Calculated properties

| compound | symmetry | method | remark | calculated band gap [eV] | lab value |
|---|---|---|---|---|---|
| PdSb18Te9 | P2/m | HSE06 | - | 0.0 | - |
| Cs2LiAlAs2 | Cmce | HSE06 | - | 1.9 | - |
| Nb2Al | P42/mnm | r²SCAN | - | 0.0 | band gap = 0 eV (a metal, no gap) |
| Tb2MgS4 | Fd-3m | HSE06 | 4f levels left out | 2.6 | - |